DFT results

formula	space group	system	theory	remark	result
ZnAs2 (zinc arsenide)	I4122, #98	neutral missing Zn atom (VZn), 24-atom cell, As-rich	LAK	doubtful: it includes the strain energy of another functional's geometry	formation energy 1.85 eV
Zr-Ir compound Zr2Ir	I4/mcm, #140	(101) slab, 6.4 Å film	DFT (PBEsol)	-	surface energy γ 2.02 J m-2
AgAu5O4 (silver gold oxide)	C2/m, #12	-	MACE-MPA-0 (machine-learned potential)	-	bulk modulus B 54 GPa
Ta2Cr2O11 (tantalum chromium oxide)	R-3m, #166	ultrathin sheet, 2 layers	r²SCAN+rVV10	-	energy of cleavage 0.39 J m-2